Calculated properties

At the DFT (r2SCAN) level, Al$_3$SbO$_7$ [#160] shows a C$_{13}$ of 89.69 GPa, a C$_{33}$ of 183.0 GPa, a C$_{44}$ of 85.97 GPa, a Voigt-Reuss-Hill Poisson ratio ν$_{VRH}$ of 0.279, a polycrystalline longitudinal sound velocity of 7.554 km/s and a transverse elastic wave velocity in the polycrystal of 4.181 km/s.
According to hybrid DFT (HSE06), SrZrN$_2$ [#122] has a computed E$_{gap}$ of 3.24 eV.
At the optB88-vdW level, C$_5$H$_{13}$Cl$_3$N$_2$Mg [#4] shows an electron band mass of 1.08 m0.
At the DFT (PBEsol) level, Pd$_7$PbSb$_2$ [#69] (remark: doubtful: it relaxed to a cell whose proportions differ from the given one's by over 8%) shows a cell volume per atom of 17.9 A^3/atom.
According to DFT (r2SCAN), Li$_2$ZnSn [#216] has a bulk modulus of 47 GPa.
At the hybrid DFT (HSE06) level, LiCd2GaS4 [I-4] (on the lattice of LiCd2GaSe4) shows a computed E$_{gap}$ of 2.51 eV.
According to hybrid DFT (HSE06), Ru$_2$P$_2$SeS [#2] (ordering with P$\bar{1}$ symmetry, 64% of pairs unlike) has a ρ of 6.777 g/cm³, a mean NN distance of 2.295 Å, a lattice parameter a of 5.779 Å, a unit cell dimension b of 5.862 Å and a lattice constant c of 11.66 Å.
At the TM level, Fe$_3$Co$_3$Pd$_2$ [#99] shows a magnetization M of 1.78 μ_B/atom.
According to MS0, W$_3$VSe$_8$ [#187] ((10$\bar{1}$0) biaxial strain, ε = -1.6%) has a largest atomic spin magnetic moment of 1.103 μ_B.
At the DFT (r2SCAN) level, Hf$_3$TiP$_4$ [#13] shows a cell volume per atom of 17.3 A^3/atom.
According to TASK, NaScTi$_2$O$_6$ [#146] (fixed NaScPb$_2$O$_6$ cell) has an electron band mass of 2.61 m0.
At the hybrid DFT (HSE06) level, Fe3CoPdMn [P3m1] (at 5 GPa) shows a computed E$_{gap}$ of 0.00 eV.